Calculated properties

Pt2CdIn3Zn2 [I4mm] was studied in PET-MAD-S 1.6 (machine-learned potential), where its maximum phonon frequency at Γ (simulation cell) equals 221.1 1/cm and its ΔE$_{mix}$ vs. P4/mmm PtCd$_2$Zn and P4/mmm PtIn$_2$Zn equals -23.78 meV/atom.
Within DFT (PBE), Ba3SrS4 [Pm-3m] is found to have a maximum phonon frequency at Γ (simulation cell) of 185.9 1/cm and a ΔE$_{mix}$ vs. Fm$\bar{3}$m SrS and Fm$\bar{3}$m BaS of 23.27 meV/atom.
monoclinic GeHf$_3$Si$_2$N$_8$ [Pm] was studied in PET-OMat-S (machine-learned potential), where its maximum phonon frequency at Γ (simulation cell) equals 936.4 1/cm.
Al3GaTe4 [I-42m] was studied in PET-OMAD-S (machine-learned potential), where its maximum phonon frequency at Γ (simulation cell) equals 298.9 1/cm.
Within MACE-MPA-0 (machine-learned potential), orthorhombic HfSi$_3$O$_8$ [Immm] is found to have a maximum phonon frequency at Γ (simulation cell) of 937.6 1/cm.
Within MACE-MPA-0+D3(BJ) (machine-learned potential), monoclinic Cs$_2$H$_4$AsPO$_8$ [Pm] is found to have a maximum phonon frequency at Γ (simulation cell) of 2849 1/cm.
Within DFT (PBEsol), ZnTe (zinc telluride) is found to have a maximum phonon frequency at Γ (simulation cell) of 183.9 1/cm.
Within PET-MAD-S 1.6+D3(BJ) (machine-learned potential), orthorhombic RbAgB$_2$F$_8$ [Amm2] is found to have a maximum phonon frequency at Γ (simulation cell) of 1075 1/cm.